formula	space group	system	method	remark	hole eff. mass (directional harmonic avg.) [mₑ]
monoclinic TiSi3O8	C2, monoclinic	-	PBE+rVV10L+U	-	2.872
Al2B3N3P2	Cm	at 5 GPa	GLLB-SC	doubtful	0.454